Computed values

* HfSeHBr, ultrathin sheet: PBEsol (remark: doubtful) EA 4.01 eV
* Ca$_{6}$ZrSe$_{8}$ (Fm-3m, cubic), neutral point defect Ca$_{\mathrm{i}}$, supercell of 30 atoms: r2SCAN largest host-atom relaxation distance 0.151 Å
* Ga$_{2}$AlTe$_{3}$ (C2/m, monoclinic), neutral point defect O$_{\mathrm{i}}$, 36-atom simulation cell, with respect to the elemental phases: HSE06+D3(BJ) (remark: doubtful: it includes the strain energy of another functional's geometry) defect formation enthalpy ΔH$_{f}$ -3.45 eV
* VNb4O12 (P1): PBEsol maximum local spin moment 0.710 μ_B
* (110) Sr$_{2}$Sn$_{3}$O$_{8}$ surface (C2/m, monoclinic), thickness t = 16.7 Å: r2SCAN E$_{vac}$ − E$_{VBM}$ 5.65 eV
* TiN (Pm-3m): r2SCAN density of states N(E) averaged over approximately E$_{F}$ ± 0.4 eV 0.807 states/eV per atom
* (110) PtCu$_{2}$Al surface (F-43m, cubic), thickness t = 4.2 Å: SOGGA (remark: doubtful) density of states N(E) averaged over approximately E$_{F}$ ± 0.2 eV 0.403 states/eV per atom
* RhPdNiAl (F-43m), (110) surface, 4.2 Å film: HSE12s (remark: doubtful) E$_{vac}$ − E$_{F}$ 4.59 eV